First-principles data

DFT (r2SCAN) run on Zr2ZnIn (P4/mmm) finished: 4d-projected electron count per Zr site in the occupied bands = 3.3, barycentre of the filled part of the Zr 4d band referenced to the Fermi energy = -1.55 eV, 3d-projected electron count per Zn site in the occupied bands = 9.9, barycentre of the filled part of the Zn 3d band referenced to the Fermi energy = -7.14 eV, 5s-projected electron count per In site in the occupied bands = 1.1, barycentre of the filled part of the In 5s band referenced to the Fermi energy = -6.13 eV
DFT (r2SCAN) run on AmZr7O16 (P1) finished: E_f = -3.6 eV per atom
DFT (r2SCAN) run on TaNi14Cu (P4/mmm) finished: maximum ρλ over the transport axes = 13.6 ×10⁻¹⁶ Ω m², transport spin polarization Pt = 39 %
DFT (r2SCAN) run on Ba2InGe2 (C2/m) finished: mean imaginary part of the interband dielectric function from 800 to 2500 nm = 14
DFT (r2SCAN) run on Y6IrS4 (Cmcm) finished: magnetic moment = 0.0 μ_B/atom
DFT (r2SCAN) run on RuRh3Pt4 (C2/m) finished: stiffness matrix element C44 = 109 GPa, stiffness matrix element C55 = 118 GPa, stiffness matrix element C66 = 127 GPa, stiffness matrix element C15 = 4.1 GPa, stiffness matrix element C25 = -29.9 GPa, stiffness matrix element C35 = 25.6 GPa
DFT (r2SCAN) run on Sr3ScTa2O9 (P-3m1) finished: unscreened plasma frequency = 3.03 eV, RMS Fermi velocity = 4.80 ×10⁵ m/s, ρλ = 25.9 ×10⁻¹⁶ Ω m², minimum unscreened plasma frequency = 2.94 eV, ωp,max = 3.07 eV, resistivity–mean free path product along the best axis = 25.6 ×10⁻¹⁶ Ω m²
DFT (r2SCAN) run on La2N2Te (C2/c) finished: E(VB) − E(VB−1) = 0.13 eV